DFT results

r²SCAN predicts that the (0 0 1) surface of Hf₂As₃ (P4/nmm) has a surface formation energy of 0.72 J m-2.

r2SCAN+rVV10 gives Li₂ZnSnS₄ (I-4) a computed band gap of 2.67 eV. Experimentally, Li2ZnSnS4 (phase not stated) has a band gap of 2.87 eV.

r²SCAN gives the (0001) surface of Ni5Ga2Te2 (P-3m1) an electron work function of 4.46 eV.

r²SCAN gives Ba₂MgNbO₆ (Fm-3m) a formation energy of -2.94 eV per atom.

r2SCAN, from the optical spectrum predicts that SrHf₂N₃ (P-3m1) has a conduction-electron plasma energy of 4.85 eV.

r²SCAN gives Cu2Ga2SeS3 (C2) a magnetization M of 0.00 μ_B/atom.

GGA-PBEsol predicts that La₅InS₄ (I4/m) has a formation energy of -1.81 eV per atom.

r2SCAN+rVV10 gives bismuth trioxide (Bi₂O₃) (Pnma) a formation energy of -1.30 eV per atom. As measured, Bi2O3 (P21/c) has a formation enthalpy of -577 kJ/mol (298 K).

r²SCAN predicts that marcasite-type RuTe2 (Pnnm) has a ρ of 8.53 g/cm³, a formation energy with respect to competing phases of -398 meV per atom and a cohesive energy of 4.01 eV per atom. Measurements on RuTe2 (pyrite, Pa-3) find a density of 9.066 g/cm³.

r2SCAN, with a whole hole predicts that Li₅Cu(PO₄)₂ (Pm) (element: O, hole: whole) has an O K-edge energy at the first inflection point (full core hole) of 534.9 eV, an energy of the first absorption maximum at the oxygen K edge in the full-core-hole (FCH) approximation of 536.9 eV, a X-ray absorption cross section at the first maximum of the oxygen K edge in the full-core-hole approximation of 1.838 Mb and a position of the oxygen K-edge absorption maximum in the full core-hole (FCH) approximation of 536.9 eV.

r2SCAN, from the elastic constants gives phenakite-type Be₂GeO₄ a longitudinal elastic wave velocity of the polycrystalline aggregate of 8.66 km s⁻¹, a polycrystalline shear wave velocity v_s of 4.74 km s⁻¹ and a Θ_D (elastic) of 742 K.

r2SCAN+rVV10 gives Cd4Te3Se (P-43m) a shear elastic modulus of 14 GPa and an E of 37 GPa.

r2SCAN with the gap of HSE06, with independent particles predicts that Pb₄TiGe₃O₁₂ (R3m) has a highest principal refractive index n_max (532 nm) of 2.79.

r²SCAN gives Mg₂NiZnGeSi (Pmm2) a magnetization M of 0.00 μ_B/atom.

HSE06, on the structure from r2SCANh gives Pb₄La₄Ti₇O₂₄ (P1) an ion-clamped dielectric constant from the HSE06 hybrid functional of 5.64.

r²SCAN predicts that Sr2TaO4 (I4/mmm) has a reflectance difference between polarizations at 633 nm of 23 points, a ⟨ε_2^inter⟩ (λ = 800–2500 nm) of 4.0, an average 700–1350 nm optical absorption per particle volume for a small spherical nanoparticle in water of 30.0 μm² per μm³ and an average 400–700 nm optical absorption per particle volume for a small spherical nanoparticle in water of 8.0 μm² per μm³.

Boltzmann equation in r2SCAN+U, with Ba's mass set to 226 gives BaCr₂VO₆ (Cmc2₁) (temperature: 300, mass of: Ba, mass: 226.0) an average phonon linewidth-to-frequency ratio at room temperature from the r2SCAN+U Boltzmann transport equation with the mass of one element modified of 1.35 %, a fraction of κ_L due to wave-like tunneling at room temperature from the r2SCAN+U Boltzmann transport equation with one element's atomic mass altered of 4.08 %, a 4ph share of the total scattering rate of heat-carrying phonons at room temperature (r2SCAN+U phonon BTE, mass substitution on one element) of 5.2 % and a phonon mean free path at 50% cumulative lattice thermal conductivity at room temperature (BTE, r2SCAN+U, one element's mass changed) of 15.6 nm.

r²SCAN predicts that V₂CrMnSi (Cm) has a shear elastic modulus of 110 GPa and an E of 256 GPa.

phonons alone in r2SCAN, at 300 K predicts that Y₃Ge₂C₁₂ (P-3m1) (spin-orbit: if heavy) has a phonon-limited electrical resistivity at room temperature (r2SCAN, including any spin-orbit correction) of 19.07 uOhm cm and an electron mean free path λ at room temperature (r2SCAN, with any SOC correction) of 20.2 nm.

HSE predicts that Pd₂GeP₂Se (P-1) has a computed band gap of 0.37 eV.

DD-r2SCANH with spin-orbit coupling predicts that ZnBe3Se4 (P-43m) has a computed band gap of 3.95 eV.

r2SCAN+rVV10 predicts that Y₃GeSe₂ (Immm) has an atomic volume of 24.4 Å^3/atom.

GGA-PBEsol gives Be₉O₆N₂ (P6₃/mmc) a magnetization M of 0.00 μ_B/atom.

r2SCAN+rVV10 gives GeSiH₃ (P-3) a magnetization M of 0.00 μ_B/atom.